Calculated properties

SnSi₇C₈ (space group Pm)
functional: PET-OMAD-S+D3(BJ) (machine-learned potential)
energy of formation: -0.12 eV/atom

WPb₂O₅ (space group C2/m)
functional: r2SCAN
energy of formation: -1.88 eV/atom

Si₃GeSn₂ (space group Imm2)
functional: PBEsol
energy of formation: 0.11 eV/atom

Nb₂TaHfN₄ (space group P2/m)
functional: LDA
energy of formation: -1.60 eV/atom

IrCoRuSi₆ (space group P3m1)
functional: PET-OMat-S (machine-learned potential)
energy of formation: -0.40 eV/atom

Zr₄S₄SeTe₃ (space group R3m)
functional: PBEsol
energy of formation: -1.25 eV/atom

Ga₂TaScAs₂ (space group F222)
functional: PBEsol
energy of formation: -0.48 eV/atom

Ti₃ZrS₈ (space group P4̄m2)
functional: rSCAN
remark: doubtful: it includes the strain energy of another functional's geometry
energy of formation: -1.41 eV/atom

PbCs₂ClF₆ (space group Fm3̄m)
functional: TPSS
remark: doubtful: it includes the strain energy of another functional's geometry
energy of formation: -1.97 eV/atom

HfSiC₂ (space group P6̄m2)
functional: r2SCAN+rVV10
energy of formation: 0.34 eV/atom

NiPd₂Ge₂Si (space group P4̄m2)
functional: PBE
remark: doubtful: it includes the strain energy of another functional's geometry
energy of formation: -0.26 eV/atom

InGaAlP3 (space group Imm2)
functional: PW91
energy of formation: -0.44 eV/atom